Calculated properties

Crystal & Symmetry & System & Method & Theoretical E$_{gap}$ [eV] \\
\hline
Ta$_{3}$VO$_{10}$ & Pm & +3.6% (001) biaxial strain, out-of-plane dimension fixed & HSE03 & 2.65 \\
PbSrTa$_{2}$O$_{6}$ & P4/mmm & biaxially strained by -0.75% in the (110) plane & PBEsol & 0.00 \\